amorphous SiO2 with 4.1 OH per nm², (1-ethyl-1,4-cyclohexadiene)(ethylbenzene)ruthenium adsorbed on a full inhibitor layer of acetic acid (bound by AcOH + OH* → C2H3O2* + H2O; 3.4 per nm²), 1.45 nm² cell / transition-state theory on rev-vdW-DF2//r2SCAN+rVV10 (remark: not checked against measurements; one patch of a glass that a learned potential made; the slab has a lower form; with estimated vibrations) / log10 of the molecular desorption rate constant in s⁻¹ at 150 °C: 12.0
InGaZnO4 in a low-density amorphous state at 4.75 g/cm³, H atom (neighbours Ga at 1.63 Å (which has 3 O), In at 1.89 Å (4 O); nearest O at 2.72 and 2.76 Å) at an O vacancy holding one H (charge 0; as H on metal; the missing O was bonded to 2 In and 1 Ga; nearest metals Ga at 1.7 Å, In at 1.9 Å, Ga at 3.3 Å, In at 3.4 Å and Zn at 3.7 Å) / HSE06 on r2SCAN geometries (remark: not checked against measurements; a learned potential made the glass; this form is never the stable one in HSE06) / A_iso(¹H): 6.8 MHz / principal hyperfine parameter A_ii of ¹H (smallest in magnitude): 5.8 MHz / second-strongest principal hyperfine coupling to the hydrogen-1 nucleus: 6.3 MHz / largest-magnitude principal value of the ¹H hyperfine tensor: 8.2 MHz
gaseous NI2⁻, triplet, in loosely held pieces, anion of: nitrogen diiodide / ωB97X-D3(BJ) / Hirshfeld atomic charge of N: -0.29 e / least positive Hirshfeld partial charge among the iodine atoms: -0.76 e / maximum Hirshfeld partial charge among the I atoms: 0.05 e / Hirshfeld spin density on N: 1.64 / lowest integrated spin density on a single I atom (Hirshfeld partitioning): 0.00 / highest I Hirshfeld spin population: 0.36
SnCl2 crystal, chain structure, space group Pnma, 4 formula units per primitive cell / rev-vdW-DF2 (remark: the crystal's vibrations may need more k-points) / wavenumber of the lowest-lying optical phonon at the Brillouin zone center: 18 cm-1